First-principles data

Formula; Case; Theory; Remark; Result
EI fragmentation PtCl2(CO)2 + e⁻ → [CO]⁺ + PtCl2(CO) + 2e⁻ (gas phase); -; CCSD(T)//ωB97X-D3(BJ); not checked against measurements; thermochemical threshold energy at 0 K 15.77 eV
chlorotrimethylsilane on the clean Cu(110) surface; undissociated, 0.93 molecules/nm²; r2SCAN+rVV10; this method missed its lab check; adsorption energy (negative if bound) -0.74 eV